First-principles data

r2SCAN+rVV10 predicts that the (100) surface of BeZn3S4 [I-42m] (13.1 Å film) has an ionization potential of 6.67 eV. r²SCAN predicts that orthorhombic BaSn$_2$O$_3$ [Cmcm] has a mean electron effective mass of 0.24 electron masses. HSE gives a Ti atom occupying a Si lattice site in chalcopyrite ZnSiAs$_2$ [I$\bar{4}$2d] (12.5% Ti) a lattice constant a of 5.633 Å, a lattice constant c of 11.01 Å, a mean distance from the doped site to its 4 nearest neighbours of 2.451 Å and a change in volume per atom of 1.127 %. MACE-MPA-0 (machine-learned potential) predicts that the (010) surface plane of orthorhombic ZrCuGa [Pnma] (4.1 Å film) has a surface energy of 1.48 J/m².